- SrZn2In (space group F-43m), on the lattice of SrMg2In: LDA mean density of states in a window of roughly ±0.2 eV centred on EF 0.451 states/eV per atom
- WP (space group #187): PBEsol mean density of states in a window of roughly ±0.2 eV centred on EF 0.381 states/eV per atom, average Fermi velocity 6.858 10⁵ m/s, direction-averaged Drude plasma frequency 6.018 eV, bare in-plane plasma frequency ωp,ab 5.636 eV, ħω_p,c 6.716 eV, directionally averaged resistivity–mean free path product 10.28 10⁻¹⁶ Ω m²
- MgAu3B (space group #38), using the MgRh3B cell parameters: SCAN mean density of states in a window of roughly ±0.2 eV centred on EF 0.431 states/eV per atom
- TaNiGe (space group #187): WC mean density of states in a window of roughly ±0.2 eV centred on EF 0.661 states/eV per atom, average Fermi velocity 2.242 10⁵ m/s
- RbMnSe2 (space group #119): PBEsol mean density of states in a window of roughly ±0.2 eV centred on EF 0.451 states/eV per atom, average Fermi velocity 3.197 10⁵ m/s, spin polarization around the Fermi energy 99.98 %, maximum site-projected spin moment 3.651 Bohr magnetons
- TiNi5 (space group Cmmm): LDA mean density of states in a window of roughly ±0.2 eV centred on EF 1.028 states/eV per atom
- BaFe2Sb2 (space group I4/mmm): PBEsol (remark: not the ground state) mean density of states in a window of roughly ±0.2 eV centred on EF 1.223 states/eV per atom, spin polarization around the Fermi energy -48.96 %, maximum site-projected spin moment 2.186 Bohr magnetons
- anti-rutile Ti2N: LDA mean density of states in a window of roughly ±0.2 eV centred on EF 0.470 states/eV per atom
- NiCu2Zn (space group P4/mmm): optB86b-vdW mean density of states in a window of roughly ±0.2 eV centred on EF 0.283 states/eV per atom, average Fermi velocity 6.582 10⁵ m/s
- Pd3NiSi2 (space group #115): HSE06 (remark: doubtful) mean density of states in a window of roughly ±0.2 eV centred on EF 0.388 states/eV per atom
- La6As3P (space group #8): BEEF-vdW mean density of states in a window of roughly ±0.2 eV centred on EF 0.879 states/eV per atom
- TaPd (space group #123): r2SCAN+rVV10 mean density of states in a window of roughly ±0.2 eV centred on EF 0.722 states/eV per atom, average Fermi velocity 5.584 10⁵ m/s, direction-averaged Drude plasma frequency 6.641 eV, bare in-plane plasma frequency ωp,ab 6.650 eV, ħω_p,c 6.623 eV, directionally averaged resistivity–mean free path product 7.310 10⁻¹⁶ Ω m²
- BaPdSn (space group #194): PBEsol mean density of states in a window of roughly ±0.2 eV centred on EF 1.060 states/eV per atom, direction-averaged Drude plasma frequency 4.050 eV, bare in-plane plasma frequency ωp,ab 4.699 eV, ħω_p,c 2.245 eV, directionally averaged resistivity–mean free path product 15.84 10⁻¹⁶ Ω m², basal-plane ρλ 13.35 10⁻¹⁶ Ω m²
- Sc2InN (space group #166): LDA mean density of states in a window of roughly ±0.2 eV centred on EF 0.541 states/eV per atom, average Fermi velocity 4.379 10⁵ m/s
- La4AuGa (space group P4/mmm): r²SCAN mean density of states in a window of roughly ±0.2 eV centred on EF 1.126 states/eV per atom, direction-averaged Drude plasma frequency 3.569 eV, bare in-plane plasma frequency ωp,ab 3.867 eV, ħω_p,c 2.882 eV, directionally averaged resistivity–mean free path product 14.46 10⁻¹⁶ Ω m², basal-plane ρλ 12.42 10⁻¹⁶ Ω m²
- Au7Rh (space group #225), using the Ir7Rh cell parameters: OFR2 mean density of states in a window of roughly ±0.2 eV centred on EF 0.441 states/eV per atom
- LaC2 (space group #139), using the EuC2 cell parameters: HISS mean density of states in a window of roughly ±0.2 eV centred on EF 0.289 states/eV per atom, average Fermi velocity 8.782 10⁵ m/s
- 2H-NbS2 (space group #194), [11-20] axis strained by +3%, remaining dimensions unchanged: GFN1-xTB (tight binding) (remark: doubtful: it relaxed to a cell whose proportions differ from the given one's by over 8%) mean density of states in a window of roughly ±0.2 eV centred on EF 1.042 states/eV per atom, energy relative to the unstrained structure -18.09 meV atom⁻¹, applied uniaxial stress (σ > 0 for tension) -0.901 GPa
- Zr3TaN4 (space group #25): vdW-DF-C09 mean density of states in a window of roughly ±0.2 eV centred on EF 0.352 states/eV per atom
- MgGeN2 (space group P63/mmc), on the lattice of FeGeN2: OFR2 mean density of states in a window of roughly ±0.2 eV centred on EF 0.645 states/eV per atom
- Ir2In2B (space group #71), under an applied pressure of 1.5 GPa: HSE06 mean density of states in a window of roughly ±0.2 eV centred on EF 0.264 states/eV per atom
- TaNbGe (space group Fmmm), -1% uniaxial strain along [001]: WC mean density of states in a window of roughly ±0.2 eV centred on EF 0.625 states/eV per atom
- TiTaWAl (space group #216): rSCAN (remark: doubtful: the average over energy may be far from the value at the Fermi level itself, and can even change the other way) mean density of states in a window of roughly ±0.2 eV centred on EF 0.374 states/eV per atom
- CaRhGeSi2 (space group I4mm), on the lattice of SrRhGeSi2: AM05 mean density of states in a window of roughly ±0.2 eV centred on EF 0.383 states/eV per atom